Computed values

Formula	System	Theory	Remark	s-projected atomic spin population (PAW sphere) [electrons]	l = 1 projected spin population in the atom's PAW augmentation sphere [electrons]	on-site d spin population (PAW sphere) [electrons]
amorphous GaZnO_x (Ga/Zn = 5/1)	Ga atom (neighbours O at 1.80, 1.83, 1.86 and 1.87 Å; nearest metal Ga at 3.04 Å; 3.36 Å from the defect) at an O vacancy holding one H (charge 0; as H on metal; the missing O was bonded to 2 Ga and 1 Zn; nearest metals Ga at 1.6 Å, Zn at 2.1 Å, Ga at 2.8 Å, Ga at 3.1 Å and Ga at 3.2 Å)	HSE06 on r2SCAN geometries	a learned potential made the glass; this form is never the stable one in HSE06	0.005	0.005	0.001